| compound | space group | method | density [g/cm³] | energy above competing phases [meV/atom] |
|---|---|---|---|---|
| ZrSn2O6 | Cmmm | PBEsol | 6.32 | 30 |